AgAl₃As₂Te₂ (space group #115), Zn replacing Ag (Zn_Ag), 1/4 substitution by HSE06 -> computed largest gap near EF 1.525 eV, computed gap between the highest occupied and lowest unoccupied levels 0.000 eV
Fe₂Zr₃Si₄ (space group #12) by HISS+SOC -> near-Fermi-level density of states (DOS, window half-width ≈ 0.4 eV) 0.287 states/eV per atom
In₄HgSeTe₂ (space group #10), Sb replacing Hg (Sb_Hg), 1/4 substitution by LDA -> near-Fermi-level density of states (DOS, window half-width ≈ 0.4 eV) 0.356 states/eV per atom
NaReF₆ (space group #225), (110) slab, film thickness 8.9 Å by r²SCAN -> largest single-site spin moment (m_max) 1.169 Bohr magnetons
Sc₃BPb (space group #166), Al replacing Pb (Al_Pb), 1/7 substitution by PET-OMat-S (machine-learned potential) -> energy of substitution 0.9 eV
PtSSe (space group #164), 2D slab, 4-layer by r2SCAN+D3(BJ) -> ionization potential (IP) 4.6 eV
BeZnTe2 (space group Pmc21), neutral Zn-on-Te antisite (site 1 of 2), 32-atom cell, from the pure elements by r2SCAN+rVV10 -> formation energy E_f 4.3 eV
TiS2 (space group I41/amd), Te substituting for Ti, 1 in 8 by HSE12s -> computed largest gap near EF 0.243 eV, computed gap between the highest occupied and lowest unoccupied levels 0.243 eV; vs expt.: undoped TiS2 (C6 (CdI2 type), P-3m1): optical gap 0.7 eV (298 K, near-stoichiometric, slightly Ti-rich)